First-principles data

We ran rVV10 on a two-dimensional crystal of NiSe2 [P-3m1, No. 164] (5-layer-thick film) and found that its N(E) within ~0.2 eV of EF is 0.490 states/eV per atom.